First-principles data

Q: What does r2SCAN+rVV10 give for an N atom (bonded to 2 C and Hf) of intact adsorbed Hf(NEtMe)4 on bare Ru(0001) (coverage 0.63 per nm²)?
A: The interatomic distance between bonded N and C atoms is 1.45 Å, the interatomic distance between bonded N and Hf atoms is 2.09 Å and the height h above the top non-H atom of the adsorbate-free slab is 4.6 Å.

Q: What does r2SCAN+rVV10 give for an N atom (bonded to 2 C and Zr; one of 2 alike) of intact adsorbed Zr(NMe2)4 on clean Ir(111) surface (adsorbed at an areal density of 0.98/nm²)?
A: The interatomic distance between bonded N and C atoms is 1.45 Å, the interatomic distance between bonded N and Zr atoms is 2.07 Å and the height h above the top non-H atom of the adsorbate-free slab is 3.7 Å.

Q: What does r2SCAN+rVV10 give for an N atom (in a molecule with no bond to the surface; bonded to 2 C; accepting an H bond from O) of intact adsorbed pyridine on hydroxylated α-cristobalite SiO2(101) (single silanols, 4.9 OH/nm²) (adsorbed at an areal density of 0.61/nm²)?
A: The interatomic distance between bonded N and C atoms is 1.34 Å, the H···A hydrogen-bond length (accepted from O) is 1.61 Å and the height h above the top non-H atom of the adsorbate-free slab is 1.3 Å.

Q: What does r2SCAN+rVV10 give for an N atom (bonded to 2 C and Si, and to Rh of the surface; one of 2 alike) of intact adsorbed SiH(NMe2)3 on bare Rh(111) (coverage 1.01 per nm²) (remark: partly dissociated, with a bond stretched by over 18%; at best metastable, as a reacted form is lower)?
A: The interatomic distance between bonded N and C atoms is 1.47 Å, the interatomic distance between bonded N and Si atoms is 2.02 Å, the adsorbate–substrate bond distance d(N–Rh) is 2.11 Å and the height h above the top non-H atom of the adsorbate-free slab is 2.2 Å.

Q: What does r2SCAN+rVV10 give for an N atom (in C10H24MoN3; bonded to C and Mo, and to 2 Mo of the surface; one of 2 alike) of reacted Mo(NtBu)2(NMe2)2 (split into C10H24MoN3 (on Mo) and C2H6N (on Mo)) on clean Mo(110) surface (adsorbed at an areal density of 0.65/nm²) (remark: other products may be lower)?
A: The interatomic distance between bonded N and C atoms is 1.50 Å, the interatomic distance between bonded N and Mo atoms is 1.99 Å, the minimum N–Mo bond distance to the substrate is 2.08 Å, the longest N–Mo(surf) bond length is 2.40 Å and the height h above the top non-H atom of the adsorbate-free slab is 1.9 Å.

Q: What does r2SCAN+rVV10 give for an N atom (in C6H18HfN3; bonded to 2 C and Hf; one of 2 alike) of the adsorbed product of the step Hf(NMe2)4 → Hf(NMe2)3* + NMe2* on clean Al(111) surface (adsorbed at an areal density of 0.91/nm²) (remark: the product may have lower forms)?
A: The interatomic distance between bonded N and C atoms is 1.45 Å, the interatomic distance between bonded N and Hf atoms is 2.03 Å and the height h above the top non-H atom of the adsorbate-free slab is 3.5 Å.